Computed values

Ga3As2Sb [Cm, no. 8] by PBEsol+D3(BJ) → theoretical energy band gap 0.0 eV
VFeF6 [R-3], +2% biaxial strain in the (0001) plane by DFT-PBEsol → unit cell dimension a 5.453 Å, crystallographic density Dx 3.234 g cm⁻³, mean NN distance 1.883 Å, d_min(F–first shell) 1.870 Å, maximum first-shell F–neighbour separation r_max 1.971 Å
Ga3La2Ca [P4/mmm, no. 123] by DFT (LDA) → ΔHf -0.5 eV/atom
CdCaK2Sb2 [P-4m2, no. 115], -1.2% uniaxial strain along [100] by r2SCAN+rVV10+SOC → theoretical energy band gap 1.0 eV